We ran MACE-MPA-0 (machine-learned potential) on SnPd₂Ba (space group R-3m) and found that its bulk modulus is 44 GPa.
We ran GGA-PBEsol on Zn₂AuTi (space group P4/mmm) and found that its bulk modulus is 131 GPa.
We ran GGA-PBEsol on Hg8S5Te3 (space group P3m1) and found that its bulk modulus is 50 GPa.
When Pd₂BaP₂ (space group I4/mmm) is calculated with MACE-MPA-0 (machine-learned potential), the bulk modulus is 63 GPa.
We ran GGA-PBEsol on AuSrBaP (space group F-43m) and found that its bulk modulus is 47 GPa.
We ran HISS+SOC on Ag₂Ba₂SeTeCl₂ (space group P4mm) and found that its bulk modulus is 37 GPa.
When LaGaSe2 (space group P21) is calculated with r²SCAN, the bulk modulus is 54 GPa.
When MnVCo6Si4 (space group C2/m) is calculated with SevenNet-0 (machine-learned potential) (remark: doubtful: it relaxed to a cell whose proportions differ from the given one's by over 8%), the bulk modulus is 248 GPa.